Computed values

compound & space group & theory & ω$_{LO}$,max [cm-1] & experiment \\
\hline
SrLaAuTeSe$_{2}$ & Cmcm & r²SCAN and r²SCAN+rVV10 & 189 & - \\
CsAs$_{3}$O$_{8}$ & C2/c & DFT (r2SCAN) & 895 & - \\
SrAu$_{2}$SnSe$_{4}$ & I222 & r²SCAN and r²SCAN+rVV10 & 242 & - \\
Ba$_{3}$In(BO$_{3}$)$_{3}$ & R$\bar{3}$ & DFT (r2SCAN) & 1313 & - \\
Ba$_{4}$Ga$_{2}$O$_{7}$ & P2$_{1}$/c & DFT (r2SCAN) & 697 & - \\
La$_{2}$Ti$_{4}$O$_{11}$ & C2/c & DFT (r2SCAN) & 830 & - \\
V$_{2}$O$_{5}$ & Pnma & r²SCAN and r²SCAN+rVV10 & 1111 & - \\
Cr$_{2}$(PO$_{4}$)Br & P2$_{1}$/c & r²SCAN+U and HSE06 & 1222 & - \\
Ca$_{2}$Hf$_{3}$O$_{8}$ & C2/m & DFT (r2SCAN) & 674 & - \\
Sr$_{2}$ZnBiSb & Cmc2$_{1}$ & r²SCAN and r²SCAN+rVV10 & 169 & - \\
MgCN$_{2}$ & P6$_{3}$/mmc & DFT (r2SCAN) & 2284 & - \\
W$_{2}$MoTe$_{2}$Se$_{4}$ & P$\bar{6}$m2 & r²SCAN and r²SCAN+rVV10 & 302 & - \\
rock-salt CsF & - & DFT (r2SCAN) & 238 & zone-centre LO phonon 245 cm⁻¹ (rock salt) \\
Ca$_{2}$FeGaO$_{5}$ & Pnma & r²SCAN+U and HSE06 & 755 & - \\
YAlTeO6 & P-31c & DFT (r2SCAN) & 792 & - \\
As$_{2}$O$_{3}$ & P2$_{1}$ & r²SCAN and r²SCAN+rVV10 & 845 & - \\